Simulation summary

crystal & space group & method & mean atomic volume [Å3/atom] \\
\hline
Ag₇Cu₂ & P3̄1m, #162 & HSE & 16.6 \\